formula, space group, system, functional, remark, result
Heusler GaTiNi2, -, r2SCAN-relaxed structure, HSE06 + Boltzmann transport with a constant relaxation time, the same calculation in r2SCAN missed its lab check on Hall coefficients for a constant mean free path; the lattice has imaginary phonons at 295 K in one or more functionals; the mean Hall coefficient's sign depends on the scattering that is assumed, weak-field ordinary Hall coefficient at 295 K 1.14 ×10⁻¹⁰ m³/C
YOsB4, Pbam, "r2SCAN structure, axes c < a < b", HSE06 + Boltzmann transport with a constant relaxation time, the same calculation in r2SCAN missed its lab check on Hall coefficients for a constant mean free path, "295 K ordinary Hall coeff. (low field, B along a, − for electrons, + for holes) -3.40 ×10⁻¹⁰ m³/C; ordinary Hall effect (OHE) coefficient in a weak b-axis magnetic field at 295 K (negative for electrons) -5.97 ×10⁻¹⁰ m³/C; weak-field ordinary Hall constant at 295 K for a c-axis field (positive if hole-like) -11.7 ×10⁻¹⁰ m³/C; ordinary RH at 295 K (low-field limit, directional average, negative if electron-like) -7.01 ×10⁻¹⁰ m³/C"
Ta5GeB2, I4/mcm, r2SCAN structure, HSE06 + Boltzmann transport with a constant relaxation time, the same calculation in r2SCAN missed its lab check on Hall coefficients for a constant mean free path, "295 K ordinary Hall coeff. (low field, B along a, − for electrons, + for holes) 4.96 ×10⁻¹⁰ m³/C; weak-field ordinary Hall constant at 295 K for a c-axis field (positive if hole-like) 5.80 ×10⁻¹⁰ m³/C; ordinary RH at 295 K (low-field limit, directional average, negative if electron-like) 5.24 ×10⁻¹⁰ m³/C"
AlAuLu, "P-62m, #189", r2SCAN-relaxed structure, LAK + Boltzmann transport with a constant relaxation time, the same calculation in r2SCAN missed its lab check on Hall coefficients for a constant mean free path; so anisotropic that a polycrystal's value can lie far from the mean, "295 K ordinary Hall coeff. (low field, B along a, − for electrons, + for holes) 3.65 ×10⁻¹⁰ m³/C; weak-field ordinary Hall constant at 295 K for a c-axis field (positive if hole-like) 10.8 ×10⁻¹⁰ m³/C; ordinary RH at 295 K (low-field limit, directional average, negative if electron-like) 6.03 ×10⁻¹⁰ m³/C"
LiRh3, Imm2, "r2SCAN structure, axes a < c < b", PBEsol + Boltzmann transport with a constant mean free path, the same calculation in r2SCAN missed its lab check; so anisotropic that a polycrystal's value can lie far from the mean, "295 K ordinary Hall coeff. (low field, B along a, − for electrons, + for holes) 0.664 ×10⁻¹⁰ m³/C; ordinary Hall effect (OHE) coefficient in a weak b-axis magnetic field at 295 K (negative for electrons) 0.698 ×10⁻¹⁰ m³/C; weak-field ordinary Hall constant at 295 K for a c-axis field (positive if hole-like) 1.35 ×10⁻¹⁰ m³/C; ordinary RH at 295 K (low-field limit, directional average, negative if electron-like) 0.906 ×10⁻¹⁰ m³/C"
A15 SnMo3, -, r2SCAN-relaxed structure, r²SCAN + Boltzmann transport with a constant relaxation time, this method missed its lab check on Hall coefficients for a constant mean free path; the mean Hall coefficient's sign depends on the scattering that is assumed, weak-field ordinary Hall coefficient at 295 K 0.763 ×10⁻¹⁰ m³/C
D011 NiAl3, -, "r2SCAN-relaxed structure, c < a < b", PBEsol + Boltzmann transport with a constant mean free path, the same calculation in r2SCAN missed its lab check; a component's sign depends on the scattering that is assumed, "295 K ordinary Hall coeff. (low field, B along a, − for electrons, + for holes) 6.30 ×10⁻¹⁰ m³/C; ordinary Hall effect (OHE) coefficient in a weak b-axis magnetic field at 295 K (negative for electrons) 1.72 ×10⁻¹⁰ m³/C; weak-field ordinary Hall constant at 295 K for a c-axis field (positive if hole-like) 3.24 ×10⁻¹⁰ m³/C; ordinary RH at 295 K (low-field limit, directional average, negative if electron-like) 3.76 ×10⁻¹⁰ m³/C"
Ga3Pd2La, "P6/mmm, #191", r2SCAN-relaxed structure, PBEsol + Boltzmann transport with a constant relaxation time, the same calculation in r2SCAN missed its lab check on Hall coefficients for a constant mean free path, "295 K ordinary Hall coeff. (low field, B along a, − for electrons, + for holes) 0.944 ×10⁻¹⁰ m³/C; weak-field ordinary Hall constant at 295 K for a c-axis field (positive if hole-like) 0.294 ×10⁻¹⁰ m³/C; ordinary RH at 295 K (low-field limit, directional average, negative if electron-like) 0.727 ×10⁻¹⁰ m³/C"
Ni2TaTe2, "Pnma, #62", "r2SCAN-relaxed structure, b < a < c", LAK + Boltzmann transport with a constant mean free path, "the same calculation in r2SCAN missed its lab check; without dispersion, so weakly bound layers or chains may lie too far apart; the mean Hall coefficient's sign depends on the scattering that is assumed; so anisotropic that a polycrystal's value can lie far from the mean; numerically unsure, as it hardly conducts in one direction", "295 K ordinary Hall coeff. (low field, B along a, − for electrons, + for holes) 8.23 ×10⁻¹⁰ m³/C; ordinary Hall effect (OHE) coefficient in a weak b-axis magnetic field at 295 K (negative for electrons) -18.6 ×10⁻¹⁰ m³/C; weak-field ordinary Hall constant at 295 K for a c-axis field (positive if hole-like) 6.08 ×10⁻¹⁰ m³/C; ordinary RH at 295 K (low-field limit, directional average, negative if electron-like) -1.42 ×10⁻¹⁰ m³/C"
InNi2La2, "P4/mbm, #127", r2SCAN-relaxed structure, r²SCAN + SOC + Boltzmann transport with a constant relaxation time, the same calculation in r2SCAN missed its lab check on Hall coefficients for a constant mean free path; the mean Hall coefficient's sign depends on the scattering that is assumed, "295 K ordinary Hall coeff. (low field, B along a, − for electrons, + for holes) -0.064 ×10⁻¹⁰ m³/C; weak-field ordinary Hall constant at 295 K for a c-axis field (positive if hole-like) -0.988 ×10⁻¹⁰ m³/C; ordinary RH at 295 K (low-field limit, directional average, negative if electron-like) -0.372 ×10⁻¹⁰ m³/C"
InMgLi2, "Fm-3m, #225", r2SCAN-relaxed structure, LAK + Boltzmann transport with a constant relaxation time, the same calculation in r2SCAN missed its lab check on Hall coefficients for a constant mean free path, weak-field ordinary Hall coefficient at 295 K 0.975 ×10⁻¹⁰ m³/C
cubic Laves phase Pt2Na, -, r2SCAN-relaxed structure, r²SCAN + Boltzmann transport with a constant mean free path, this method missed its lab check, weak-field ordinary Hall coefficient at 295 K 1.79 ×10⁻¹⁰ m³/C